Calculated properties

Compound, Space group, Theory, Remark, Formation energy [eV per atom]
Ni8CrV, "P4/m, #83", OFR2, -, -0.1
ordered Al0.75Ga0.25As0.5Sb0.5, "C2, #5", HSE, -, -0.4
CuCoW, "Imm2, #44", GGA-PBEsol, -, 0.1
ordered Ta0.5Nb0.5As, "Pc, #7", rev-vdW-DF2, -, -0.6
ScCa2C3, "Immm, #71", rSCAN, -, 0.1
SnPt2Se6, P-3m1, LDA, doubtful: it includes the strain energy of another functional's geometry, -0.4
TaPdS2, P-6m2, PET-OMat-S (machine-learned potential), -, -0.8
ordered PbSn2Se2.5Te0.5, "P3m1, #156", MACE-MPA-0 (machine-learned potential), -, -0.5
MgBeZn2O4, I-42m, r²SCAN, -, -2.2
Al2W2S5O3, "Imm2, #44", HSE, -, -1.2
ordered Ta0.5Nb0.5PtAu4, "C2/m, #12", r2SCAN+SOC, -, -0.1
Y3ZnAlIn, I4/mmm, HSE, -, -0.5
InSc2N3, "Cmcm, #63", r²SCAN, -, -1.4
Ba2N2Te, "C2/m, #12", r²SCAN, -, -1.2
MgCdTe2, Pm, r²SCAN, -, -0.7
TaVCN, "P-6m2, #187", LAK, -, -0.7